| Formula | Symmetry | Case | Functional | Remark | Result |
|---|---|---|---|---|---|
| (110) intermetallic TiPt2Al surface | P4/mmm | 4.0 Å film | MS-B86bl | - | work function 4.45 eV |
| Cu2LaSb2Se2O4 | I4/mmm | Co substituting for Cu (Co_Cu), 1 in 8 | r2SCAN+rVV10 | - | lattice constant a 3.853 Å; lattice constant c 24.67 Å; mean distance from the doped site to its 8 nearest neighbours 2.593 Å; change in volume per atom 0.252 % |
| LiBeN (lithium beryllium nitride) | P2_1/c | (001) surface, 4.7 Å film | HISS | - | electron affinity 3.34 eV |
| RuNi6Zn | P4/mmm | neutral Ni vacancy (next to 8 Ni and 4 Zn), 32-atom cell | PBEsol | - | density of states within about 0.4 eV of the Fermi level 1.389 states/eV per atom |
| YScInN3 (yttrium scandium indium nitride) | C2 | neutral In vacancy (V_In) (site 2 of 2), 48-atom cell, from the pure elements | r2SCAN | - | defect formation energy 5.29 eV |
| HfSeHBr | - | neutral Hf vacancy in a sheet, 36-atom cell | EV93 | doubtful | electron affinity 5.08 eV |
| Y3NiAlS7 (yttrium nickel aluminum sulfide) | P6_3 | P substituting for S (P_S) (site 3 of 3), 1 in 14 | PBEsol | - | largest spin moment on one atom 0.917 μB |
| In3Ga2PSb4 | R3m | - | PBEsol | - | energy of formation -0.04 eV/atom |
| Sr2MgS3 (strontium magnesium sulfide) | P-3m1 | (10-10) surface, 3.5 Å film | r2SCAN | - | surface energy 0.99 J/m2 |
| intermetallic Ti5MoZn4 | P4/mmm | neutral Mo-on-Ti antisite (Mo_Ti) (site 3 of 3), 40-atom cell | PBEsol | - | density of states within about 0.4 eV of the Fermi level 0.788 states/eV per atom |
| Ga4AuAg3Zr2Mg4 | Pm | - | r2SCAN | - | calculated band gap 0.00 eV |
| RuCoPbO6 (ruthenium cobalt lead oxide) | P312 | - | CHGNet 0.3.0 (machine-learned potential) | - | bulk modulus 38 GPa |
| MgZn2N2 | P-3m1 | (10-11) surface, 5.1 Å film | optPBE-vdW | - | ionization energy 3.92 eV |
| intermetallic BaCa2Mg | P4/mmm | In substituting for Mg (In_Mg), 1 in 8 | PBEsol | - | substitution energy -0.96 eV |
| Li3BrI2 | Imm2 | Te substituting for I (Te_I), 1 in 18 | HSE06 | - | calculated widest gap near the Fermi level 3.025 eV; calculated gap between filled and empty levels 1.491 eV; net spin moment of the cell 1 μB; largest spin moment on one atom 0.492 μB |
| intermetallic LaAuGa2 | R-3m | - | vdW-DF-cx | - | density of states within about 0.4 eV of the Fermi level 0.478 states/eV per atom |